Crystal & Symmetry & Case & Theory & Migration barrier for interstitial Cu [eV] \\
\hline
Ba2LaSbO6 & R-3 & ion: Cu, by: interstitial, directions: 1 & r²SCAN (on a learned potential's structures, which DFT didn't relax again where its forces were small, with any size correction from that potential's own relaxations) & 1.26 \\
GaAl2RhO6 & R-3 & ion: Cu, by: interstitial, directions: 1 & r²SCAN (on a learned potential's structures, which DFT didn't relax again where its forces were small, with any size correction from that potential's own relaxations) & 1.88 \\
BaY$_{2}$PdO$_{5}$ & P4/mbm & ion: Cu, by: interstitial, directions: 1 & r²SCAN (on a learned potential's structures, which DFT didn't relax again where its forces were small, with any size correction from that potential's own relaxations) & 0.46 \\
BaLa$_{2}$PdO$_{5}$ & P4/mbm & - & r²SCAN (on a learned potential's structures, which DFT didn't relax again where its forces were small, with any size correction from that potential's own relaxations) & 0.83 \\